Calculated properties

According to MACE-MPA-0 (machine-learned potential), Y3HfZn4 [P4/mmm, No. 123] has a C44 of 43.69 GPa, a Poisson's ratio (Voigt–Reuss–Hill average) of 0.290, a polycrystalline longitudinal sound velocity of 3.730 km/s, a polycrystalline transverse sound velocity of 2.028 km/s and a Debye temperature Θ_D from the average sound velocity of 242.4 K.
At the DFT-HSE06 level, RbNaZnF6 [P312, No. 149] (remark: doubtful: a missing or small moment may come from starting with too little spin, or none) shows a frequency of the lowest Γ-point optical mode (negative values denote imaginary frequencies) of -468.8 cm-1.
At the DFT-r2SCAN level, GdTeSe2O [P4/nmm] (on the lattice of LaTeSe2O) shows a density of states within about 0.2 eV of the Fermi energy of 0.145 states/eV per atom, a spin polarization near the Fermi level of 0.03 % and a largest atomic spin magnetic moment of 6.880 μB.
According to DFT-r2SCAN, Hf2BTe [R-3m] (remark: without LO-TO splitting) has a highest-frequency Γ mode without LO–TO splitting of 529 cm-1.
According to DFT-PBEsol, Sc2NbVSi2 [P-4m2, No. 115] (remark: doubtful) has a largest atomic spin magnetic moment of 0.091 μB.
At the HSE06+D3(BJ) level, PSe2 [C2, No. 5] shows a frequency of the lowest Γ-point optical mode (negative values denote imaginary frequencies) of 32.83 cm-1.
According to optB86b-vdW, sodium nickel oxide (NaNiO2) [P21/c, No. 14] (remark: doubtful: it includes the strain energy of another functional's geometry) has a formation energy of -1.31 eV/atom.
At the PET-OMat-S (machine-learned potential) level, Mg5CdTe2SSe3 [Pmm2, No. 25] shows a maximum phonon frequency at Γ (simulation cell) of 287.9 cm-1.